{"formula": "NiCo2Mo3Si3", "sg": "No. 156", "case": "uniaxially strained by +2% along [1-100]", "xc": "AM05", "near-Fermi-level density of states (DOS, window half-width ≈ 0.2 eV) [states/eV per atom]": 0.606}
{"formula": "GaCa2AgTe4", "sg": "No. 121", "xc": "r²SCAN", "CBM effective mass [mₑ]": 0.22}
{"formula": "Mg3SnSi2O8", "sg": "C2/m", "case": "+2% biaxial strain in the (100) plane, other dimensions held", "xc": "GW (G0W0 from HSE06)", "calculated band gap [eV]": 4.3}
{"formula": "In4NiGdGe2", "sg": "No. 166", "xc": "GGA-PBEsol", "calculated band gap [eV]": 0.0}
{"formula": "InAg2LiCl6", "sg": "No. 146", "xc": "WC", "E_f [eV per atom]": -1.2}
{"formula": "Ga2CdZnCu2S6", "sg": "No. 1", "case": "-2.4% (001) biaxial strain", "xc": "BEEF-vdW", "calculated minimum direct energy gap [eV]": 0.581}
{"formula": "CuMn2NbO6", "sg": "R3", "xc": "GGA-PBEsol", "θD from the mean sound velocity [K]": 423.8}
{"formula": "RuCo2NiRhAl5", "sg": "Amm2", "xc": "MACE-MPA-0 (machine-learned potential)", "wavenumber of the lowest-lying optical phonon at the Brillouin zone centre (negative if imaginary) [cm^-1]": 90.36}
{"formula": "Ni2Se3", "sg": "No. 148", "xc": "PET-OMat-S (machine-learned potential)", "remark": "without LO-TO splitting", "highest phonon wavenumber at q = 0 (without LO–TO splitting) [cm^-1]": 239}
{"formula": "Hg2Cd2SSe3", "sg": "No. 156", "xc": "GGA-PBEsol", "elastic modulus C44 [GPa]": 12.43, "Voigt-Reuss-Hill Poisson ratio ν_VRH": 0.376, "longitudinal acoustic velocity (polycrystalline average) [km/s]": 3.295, "vt (polycrystal) [km/s]": 1.471, "θD from the mean sound velocity [K]": 163.2}
{"formula": "Ag2HgPbSe4", "sg": "Pmn21", "xc": "r²SCAN", "volume per atom [Å³/atom]": 29}
{"formula": "LuLiO2", "sg": "No. 141", "case": "+1.5% (110) biaxial strain", "xc": "GGA-PBEsol", "CBM effective mass [mₑ]": 0.42}